Computed values

compound & symmetry & theory & remark & top zone-centre optical mode [cm-1] \\
\hline
Pb4Si3C & P3m1 & PET-OMAD-S (machine-learned potential) & without LO-TO splitting & 436 \\